r2SCAN meta-GGA predicts that monoclinic Be2RaH6 (space group C2/c) has an electron effective mass for density of states calculations of 0.64 m0, a conduction band effective density of states N_c at room temperature of 1.3e+19 per cm³, a splitting between the lowest and second-lowest conduction bands of 1.22 eV, a hole effective mass m_h* of 1.6 m0, a m_dh* of 2.9 m0 and an effective density of states in the valence band at room temperature of 1.3e+20 per cm³.
r2SCAN meta-GGA predicts that hexagonal Sn2GaFe3 (space group P6/mmm) has a worst-axis ρ_0λ of 65.4 ×10⁻¹⁶ Ω m².
r2SCAN meta-GGA predicts that CaZr2S4 (space group Cmcm) has a Bader partial charge averaged over Ca sites of 1.54 e, a Bader partial charge averaged over Zr sites of 1.96 e and a Bader partial charge averaged over S sites of -1.36 e.
HSE06 hybrid DFT predicts that triclinic C17H19IrOS (space group P-1) has a computed VBM–CBM gap of 2.94 eV.
r2SCAN meta-GGA gives orthorhombic Ni3Mg2Ge2 (space group Pmma) a worst-axis ρ_0λ of 30.3 ×10⁻¹⁶ Ω m².
r2SCAN meta-GGA predicts that tetragonal Ga2AuPdBa (space group P4/nmm) has a V/N of 22.0 Å3/atom.
r2SCAN meta-GGA gives CuGa12Al6 (space group R-3) a V/N of 18.1 Å3/atom.
r2SCAN meta-GGA gives tetragonal PtRh3Sr2As4 (space group P-4m2) an interband imaginary permittivity ε″ at 0.5 eV of 56, an interband imaginary permittivity ε″ at 0.75 eV of 38, an interband imaginary permittivity ε″ at 1 eV of 26, an interband imaginary permittivity ε″ at 1.25 eV of 26, an interband imaginary permittivity ε″ at 1.5 eV of 18 and an interband imaginary permittivity ε″ at 2 eV of 9.2.